Computed values

rev-vdW-DF2 predicts that the reaction Zr(N(CH3)2)3(Cp)* → Zr(N(CH3)2)3* + (Cp)* on Al-terminated D023-ZrAl3(110) (remark: this method missed its lab check; only an estimate, as no saddle converged) has an activation barrier from the adsorbed reactant of 1.23 eV and an energy of the transition state relative to the gas-phase reactant of -0.41 eV.
RPBE//rev-vdW-DF2 gives SiFI(a) → SiI(a) + F(a) on CoSi$_{2}$(110)-Co/Si an activation barrier from the adsorbed reactant of 0.74 eV.